compound  space group  case  theory  remark  energy released on relaxing charge state +1 from the equilibrium geometry of charge state 0 to its own [eV]  HR factor, q = +1, starting at the q = 0 geometry  effective harmonic phonon energy of the q = +1 potential energy curve in the +1/0 configuration coordinate diagram [meV]  effective harmonic phonon energy of the q = 0 potential energy curve in the +1/0 configuration coordinate diagram [meV]
monoclinic hafnium(IV) oxide  P2_1/c  F_{O}, O site, CN = 3 (Hf), d_avg = 2.08 Å, M = 0 μB (q = +1), 1 μB (q = 0)  DD-r²SCAN  such values missed their lab check  1.13  28  34  31